Calculated properties

Calculations on a (0001) slab of Ru$_{5}$Ir$_{3}$B$_{4}$ (space group P-6m2, hexagonal) with RPBE yield an adsorption energy of whole N2 in RPBE of -0.34 eV.
Calculations on the (100) surface of Y2Ru2Al (space group Immm) with RPBE yield an adsorption energy of whole N2 in RPBE of -0.23 eV.
With RPBE, we obtain for the (103) surface of LaCu2Si2 (space group I4/mmm) an adsorption energy of whole N2 in RPBE of -0.13 eV.
With RPBE, we obtain for a (010) slab of LaNiGa$_{2}$ (space group Cmcm, orthorhombic) an adsorption energy of whole N2 in RPBE of -0.60 eV.
Calculations on a (10-11) slab of LaRh$_{3}$B$_{2}$ (space group P6/mmm, hexagonal) with RPBE yield an adsorption energy of whole N2 in RPBE of -0.53 eV.
Calculations on a (201) slab of Th$_{2}$Ir$_{2}$Pb (space group P4/mbm, tetragonal) with RPBE yield an adsorption energy of whole N2 in RPBE of -0.10 eV.
Calculations on a (011) slab of LuCoNi (space group Imma, orthorhombic) with RPBE yield an adsorption energy of whole N2 in RPBE of -1.13 eV.
Calculations on a (010) slab of Er$_{2}$MgNi$_{2}$ (space group Cmmm, orthorhombic) with RPBE yield an adsorption energy of whole N2 in RPBE of -0.73 eV.